Calculated properties

Ge2SeTe, sheet / r²SCAN (remark: doubtful) / electron affinity: 3.43 eV
Hg<sub>6</sub>TeS<sub>3</sub>Se<sub>2</sub>, sheet, biaxial in-plane strain ε = +1.6% / r²SCAN (remark: doubtful) / electron affinity: 4.95 eV
AgAs<sub>2</sub>BiSe<sub>6</sub>, sheet, at the lattice parameters of AgP<sub>2</sub>BiSe<sub>6</sub> / AM05 (remark: doubtful) / electron affinity: 4.97 eV
ScGeBiTe<sub>4</sub>, sheet, biaxial in-plane strain ε = +0.75% / WC (remark: doubtful) / electron affinity: 4.94 eV
ordered InTe<sub>0.5</sub>Se<sub>0.5</sub>, sheet / DFT-LDA (remark: doubtful) / electron affinity: 4.62 eV
USbAsO6, sheet, +3% biaxial strain in its plane / MGGAC (remark: doubtful) / electron affinity: 4.97 eV
indium(III) iodide, sheet / HSEsol / electron affinity: 4.30 eV
SnSeTe, sheet, biaxial in-plane strain ε = +1% / HSE / electron affinity: 5.57 eV
CeNI, sheet / PBEsol+SOC / electron affinity: 4.77 eV
ordered Sb<sub>2</sub>S<sub>0.5</sub>Se<sub>0.5</sub>Te<sub>2</sub>, sheet, uniaxial strain ε<sub>xx</sub> = +1%, x ∥ shortest lattice vector / revTPSS (remark: doubtful) / electron affinity: 4.21 eV
ZrSnS2Se2, sheet, -0.5% biaxial strain in its plane / r2SCAN+rVV10 (remark: doubtful) / electron affinity: 6.27 eV
ordered W<sub>0.5</sub>Mo<sub>0.5</sub>O<sub>3</sub>, sheet / LDA+U (remark: doubtful) / electron affinity: 7.79 eV
ordered SnSe<sub>0.75</sub>Te<sub>0.25</sub>, sheet, biaxial in-plane strain ε = +0.75% / HSE / electron affinity: 3.19 eV
B2NSb, sheet, +1.5% biaxial strain in its plane / GGA-PBEsol / electron affinity: 4.43 eV
WSSe, sheet / r²SCAN (remark: doubtful) / electron affinity: 4.18 eV
Ti4Se3Te5, sheet, on the lattice of Zr4Se3Te5 / r²SCAN (remark: doubtful) / electron affinity: 5.04 eV
ordered CdS<sub>0.5</sub>Se<sub>0.5</sub>, sheet / DFT-LDA (remark: doubtful) / electron affinity: 4.88 eV
WSeTe, sheet / DFT-LDA (remark: doubtful) / electron affinity: 3.57 eV
Sn<sub>2</sub>HfS<sub>6</sub>, sheet, at the lattice parameters of Sn<sub>2</sub>PtS<sub>6</sub> / GGA-PBEsol / electron affinity: 5.53 eV
chromium thiophosphate, sheet / r²SCAN / electron affinity: 4.82 eV
ordered PbS<sub>0.5</sub>Se<sub>0.5</sub>, sheet / DFT-LDA (remark: doubtful) / electron affinity: 3.26 eV
Ge<sub>2</sub>Bi<sub>2</sub>Se<sub>5</sub>, sheet, biaxial in-plane strain ε = +0.5% / r²SCAN / electron affinity: 4.83 eV
bismuth tellurochloride, sheet / DFT-LDA (remark: doubtful) / electron affinity: 4.29 eV
ordered BiOCl<sub>0.5</sub>Br<sub>0.5</sub>, sheet, biaxial in-plane strain ε = -1% / GGA-PBEsol (remark: doubtful) / electron affinity: 4.63 eV